Calculated properties

DFT (r2SCAN) predicts that YNiRh (Imma) has an elastic constant (C11) of 216 GPa, an elastic constant (C12) of 98.3 GPa, an elastic constant (C13) of 132 GPa, an elastic constant (C22) of 235 GPa, an elastic constant (C23) of 111 GPa and an elastic constant (C33) of 196 GPa.
DFT (r2SCAN) predicts that Sc<sub>3</sub>In<sub>5</sub> (Cmmm, No. 65) has an elastic constant (C44) of 39.7 GPa, an elastic constant (C55) of 41.6 GPa and an elastic constant (C66) of 41.7 GPa.
DFT (r2SCAN) gives CaB<sub>2</sub>TeO<sub>6</sub> (R-3, No. 148) an elastic constant (C11) of 228 GPa, an elastic constant (C12) of 92.0 GPa, an elastic constant (C13) of 82.6 GPa, an elastic constant (C33) of 130 GPa, an elastic constant (C44) of 49.3 GPa and an elastic constant (C14) of 22.6 GPa.
r2SCAN+rVV10 predicts that C4H8ErNO8 (P21) has an elastic constant (C11) of 93.3 GPa, an elastic constant (C12) of 28.3 GPa, an elastic constant (C13) of 33.4 GPa, an elastic constant (C22) of 50.5 GPa, an elastic constant (C23) of 29.9 GPa and an elastic constant (C33) of 68.4 GPa.
DFT (r2SCAN) predicts that VPtGa (P2<sub>1</sub>/m, No. 11) has an elastic constant (C44) of 93.3 GPa, an elastic constant (C55) of 63.4 GPa, an elastic constant (C66) of 104 GPa, an elastic constant (C15) of -20.7 GPa, an elastic constant (C25) of 4.5 GPa and an elastic constant (C35) of -39.0 GPa.
r2SCAN+rVV10 predicts that copper dithiocyanate (Cu(SCN)<sub>2</sub>) (P-1, No. 2) has an elastic constant (C24) of 4.1 GPa, an elastic constant (C25) of 0.2 GPa, an elastic constant (C26) of 26.3 GPa, an elastic constant (C34) of -0.4 GPa, an elastic constant (C35) of -2.0 GPa and an elastic constant (C36) of -0.1 GPa.
r2SCAN+U predicts that Hf<sub>2</sub>MoO<sub>6</sub> (P-1, No. 2) has an elastic constant (C24) of -4.7 GPa, an elastic constant (C25) of -5.4 GPa, an elastic constant (C26) of -9.7 GPa, an elastic constant (C34) of 42.1 GPa, an elastic constant (C35) of 11.9 GPa and an elastic constant (C36) of 2.1 GPa.
DFT (r2SCAN) predicts that Ti<sub>4</sub>AlSi<sub>7</sub> (I-4m2, No. 119) has an elastic constant (C11) of 286 GPa, an elastic constant (C12) of 119 GPa, an elastic constant (C13) of 52.9 GPa, an elastic constant (C33) of 226 GPa, an elastic constant (C44) of 122 GPa and an elastic constant (C66) of 157 GPa.